Computed values

MgHf2O5 in Cmcm; PBE (remark: doubtful); electron band mass: 0.48 m_e
K3Ba in Fm-3m; LDA (VWN); calculated band gap: 0.00 eV
SnSiGe2 in R3m, In_{Si} defect, 1/7 substitution; LDA; substitution energy: 0.11 eV
TiCrAlC in P-3m1; PBEsol (remark: doubtful: it includes the strain energy of another functional's geometry); E_f: -0.48 eV/atom
Sn5ZnO6 in Pm; HSE06@PBE; calculated min. direct gap: 2.292 eV
MgV2O6 in C2/m, neutral Va_{V} defect, vs. pure elements, 27 atoms/cell; PBE; E_form: 10.69 eV
InCu2Sb in P-6m2, (11-20) surface, 6.3 Å film; AM05; electronic density of states near the Fermi level (within about 0.2 eV): 0.575 states/eV per atom
Au3In in Pmmn, (100) surface, 7.1 Å film; PBE; electron work function: 4.65 eV